Crystal, Symmetry, Case, Method, Remark, Result
rhodium monosilicide, "P213, no. 198", "free-standing 0.46 nm diameter [100] nanowire, 6 atoms per repeat, as Rh3Si3", PBEsol + non-self-consistent spin-orbit coupling on rescaled r2SCAN geometries, partly reconstructed from the ideal cut, DOS at E_F 0.536 states/(eV atom)
In-doped wurtzite Al0.83Sc0.17N with In on 4.17% of cation sites, -, "stress-free, one quasi-random Al38Sc8In2N48 cell, lowest unconstrained path found for polarization reversal in 48 formula units", r2SCAN+rVV10, -, volume per cation at the transition state 22.58 Å3; c/a ratio at the saddle point 1.572; computed bandgap (at the transition state) 3.60 eV